| crystal | symmetry | system | method | result |
|---|---|---|---|---|
| SrCuScTe₃ | No. 63 | - | r2SCAN | volume 28.0 Å³ per atom |
| monoclinic yttrium oxyhydroxide | - | - | r2SCAN | volume 11.0 Å³ per atom |
| BaGdCuSe3 | Cmcm | - | r2SCAN+rVV10 | density 6.36 g/cm³; energy above competing phases -64 meV/atom; cohesive energy 4.95 eV/atom |
| MgPd2 | Pnma | (010) surface | r2SCAN | surface energy 1.44 J/m² |